Computed values

Within r²SCAN, Co1 Sn2 Sr1 (space group Cmcm) is found to have a B_0 of 52 GPa.
Ba2 Ga6 Pd1 Ru1 (space group R-3m) was studied in r²SCAN, where its B_0 equals 75 GPa.
Within r²SCAN, Co2 Pt1 W1 (space group I-4m2) is found to have a B_0 of 254 GPa.
Within r²SCAN, Ge1 Rh3 Zn2 (space group P-3m1) is found to have a B_0 of 208 GPa.
Within r²SCAN+rVV10, Ba8 Pt3 Rh1 (space group R-3m) is found to have a B_0 of 15 GPa.
Fe1 O4 Sn1 Zn1 (space group P4122) was studied in r²SCAN+U, where its B_0 equals 161 GPa.
Within r²SCAN+rVV10, Co1 Se6 Ta2 (space group P-1) is found to have a B_0 of 40 GPa.
Within r²SCAN, Bi1 F6 Ga1 (space group R-3) is found to have a B_0 of 20 GPa.